Within r²SCAN+rVV10, tetrakis(dimethylamido)titanium adsorbed on a full inhibitor layer of acetic acid (bound by AcOH + OH* → C2H3O2* + H2O; 3.4 per nm²) on amorphous SiO₂ with 4.1×10¹⁴ OH/cm² (A = 1.45 nm² per cell) (remark: one patch of a glass that a learned potential made; the slab has a lower form) is found to have a nearest-neighbor distance from the molecule's C to inhibitor H of 2.58 Å, a vertical distance of the precursor's Ti above the undisturbed layer's highest heavy atom of 1.2 Å and a Q_Bader(adsorbate) of 0.04 e.

Bis(ethylcyclopentadienyl)ruthenium adsorbed on a full inhibitor layer of butylphosphonic acid (bound by BuPO3H2 + OH* → PC4H10O3* + H2O; 5.6 per nm²) on Cu₂O(100) with a bridging OH density of 5.6 nm⁻², as a model of the native oxide on Cu (A = 1.43 nm² per cell) was studied in r²SCAN+rVV10 (remark: crowded by its periodic images), where its nearest-neighbor distance from the molecule's C to inhibitor H equals 2.70 Å, its vertical distance of the precursor's Ru above the undisturbed layer's highest heavy atom equals 3.7 Å and its Q_Bader(adsorbate) equals 0.01 e.

Within r²SCAN+rVV10, bis(ethylcyclopentadienyl)ruthenium adsorbed on a full inhibitor layer of ethanol (bound by EtOH → C2H5O* + ½ H2; 6.7 per nm²) on clean (110) facet of W (A = 1.48 nm² per cell) is found to have a nearest-neighbor distance from the molecule's C to inhibitor H of 2.58 Å, a vertical distance of the precursor's Ru above the undisturbed layer's highest heavy atom of 3.8 Å and a Q_Bader(adsorbate) of 0.00 e.

Tricarbonyl(trimethylenemethane)ruthenium adsorbed on a full inhibitor layer of pyridine (bound by pyridine → C5H4N* + ½ H2; 4.5 per nm²), less one molecule per cell, on bare TiN(100) surface (A = 1.78 nm² per cell) was studied in r²SCAN+rVV10, where its nearest-neighbor distance from the molecule's C to inhibitor H equals 2.68 Å, its vertical distance of the precursor's Ru above the undisturbed layer's highest heavy atom equals 2.9 Å and its Q_Bader(adsorbate) equals -0.02 e.

Tricarbonyl(trimethylenemethane)ruthenium adsorbed on a full inhibitor layer of methanesulfonic acid (bound by MeSO3H → CH3SO3* + ½ H2; 5.7 per nm²) on clean (0001) facet of Ru (A = 1.57 nm² per cell) was studied in r²SCAN+rVV10, where its nearest-neighbor distance from the molecule's C to inhibitor H equals 2.66 Å, its vertical distance of the precursor's Ru above the undisturbed layer's highest heavy atom equals 3.3 Å and its Q_Bader(adsorbate) equals 0.00 e.

Within r²SCAN+rVV10, Mo(CO)6 adsorbed on a full inhibitor layer of pivalic acid (bound by tBuCOOH + NH2* → C5H9O2* + NH3; 3.4 per nm²) on amorphous Si3N4 with 4.3 NH2 and 4.3 NH per nm² (1.16 nm² cell) (remark: one patch of a glass that a learned potential made; the slab has a lower form) is found to have a nearest-neighbor distance from the molecule's C to inhibitor H of 2.69 Å, a vertical distance of the precursor's Mo above the undisturbed layer's highest heavy atom of 2.9 Å and a Q_Bader(adsorbate) of -0.02 e.

Tricarbonyl(trimethylenemethane)ruthenium adsorbed on a full inhibitor layer of aniline (bound by aniline + OH* → C6H6N* + H2O; 4.5 per nm²) on amorphous Al2O3 with 7.2 OH per nm² (1.11 nm² cell) was studied in r²SCAN+rVV10 (remark: one patch of a glass that a learned potential made; the slab has a lower form), where its nearest-neighbor distance from the molecule's C to inhibitor H equals 2.68 Å, its vertical distance of the precursor's Ru above the undisturbed layer's highest heavy atom equals 3.1 Å and its Q_Bader(adsorbate) equals -0.02 e.

Within r²SCAN+rVV10, bis(ethylbenzene)molybdenum adsorbed on a full inhibitor layer of ethanol (bound by EtOH → C2H5O* + ½ H2; 5.9 per nm²) on clean (110) facet of Mo (A = 1.54 nm² per cell) is found to have a nearest-neighbor distance from the molecule's C to inhibitor H of 2.66 Å, a vertical distance of the precursor's Mo above the undisturbed layer's highest heavy atom of 4.2 Å and a Q_Bader(adsorbate) of 0.01 e.

Within r²SCAN+rVV10, bis(ethylcyclopentadienyl)ruthenium adsorbed on a full inhibitor layer of 2,2,6,6-tetramethyl-3,5-heptanedione (enol) (bound by Hthd → C11H19O2* + ½ H2; 1.3 per nm²) on clean (111) facet of Cu (A = 1.48 nm² per cell) (remark: the inhibitors move aside, over an unknown barrier) is found to have a nearest-neighbor distance from the molecule's C to inhibitor H of 2.50 Å, a vertical distance of the precursor's Ru above the undisturbed layer's highest heavy atom of 0.5 Å and a Q_Bader(adsorbate) of -0.01 e.